formula; symmetry; case; functional; remark; transverse Lorentz-force magnetoresistance Δρ/ρ (mean over three axes, B × MFP = 100 T nm) [%]; transverse Lorentz-force magnetoresistance Δρ/ρ (mean over three axes, B × MFP = 1000 T nm) [%]; orbital Δρ∥/ρ0 averaged over three axes at Bℓ = 100 T·nm [%]; orbital Δρ∥/ρ0 averaged over three axes at Bℓ = 1000 T·nm [%]
AlZr3N; Cmcm; r²SCAN meta-GGA geometry, axes labelled b, c, a from longest to shortest; PBEsol + Boltzmann transport with a constant mean free path; not checked against measurements; 1.3; 44; 0.57; 15
InCu4Y; F-43m; after r2SCAN structural relaxation; PBEsol + Boltzmann transport with a constant mean free path; "not checked against measurements; its Fermi surface is small, so slight doping could change this greatly"; 4.1; 230; 0.25; 3.0
NiZr4P; P4/mcc; after r2SCAN structural relaxation; HSE06 + Boltzmann transport with a constant mean free path; not checked against measurements; 4.9; 110; 2.1; 31
Ti3B4; Immm; r2SCAN structure, axes a < b < c; LAK + Boltzmann transport with a constant mean free path; not checked against measurements; 1.4; 35; 0.45; 11